formula & case & theory & remark & ¹⁷O quadrupole coupling C_Q (eQV_zz/h) [MHz] & electric field gradient asymmetry parameter \\
\hline
InGaZnO$_{4}$ in a low-density amorphous state at 4.75 g/cm³ & O atom (bonded to 1 In and 2 Ga; 2.45 Å from the defect) at an O vacancy (charge 0; the missing O was bonded to 1 In and 2 Ga; nearest metals Ga at 1.5 Å, In at 1.9 Å, Ga at 2.7 Å, Zn at 3.2 Å and Zn at 3.3 Å) & r²SCAN & such values missed their lab check; a learned potential made the glass & 5.33 & 0.48 \\